First-principles data

## Nd2Zn3Ge6 (Cmcm)
r²SCAN results
formation energy from the elements: -0.45 eV atom⁻¹